When Fe2Ni5Pt5 [C2/m] is calculated with DFT-r2SCAN, the N(EF) with SOC is 0.75 per eV per atom and the spin-orbit-corrected cohesive energy E_coh is 4.99 eV per atom.
When orthorhombic La₁₂Ni₅Bi intermetallic [Immm] is calculated with DFT-r2SCAN, the N(EF) with SOC is 0.91 per eV per atom.
When SrCu2Au10 [Fmmm] is calculated with DFT-r2SCAN, the N(EF) with SOC is 0.24 per eV per atom.
When Hf6GaP2 [P-62m] is calculated with DFT-r2SCAN, the N(EF) with SOC is 0.23 per eV per atom.
When monoclinic IrZnSn₄ intermetallic [C2/m] is calculated with DFT-r2SCAN, the N(EF) with SOC is 0.41 per eV per atom.
We ran DFT-r2SCAN on monoclinic La₅Ga₂Sn₅ intermetallic [C2/m] and found that its N(EF) with SOC is 0.47 per eV per atom.
We ran DFT-r2SCAN on Pt2ZnIn [I4/mmm] and found that its N(EF) with SOC is 0.23 per eV per atom.
We ran DFT-r2SCAN on SmPtSn [Pnma] and found that its N(EF) with SOC is 0.51 per eV per atom.